Formula  Space group  Method  Bulk modulus [GPa]
GaRuO4  P21/c, monoclinic  DFT-r2SCAN  225
SrZnAsF  P4/nmm, tetragonal  DFT-r2SCAN  60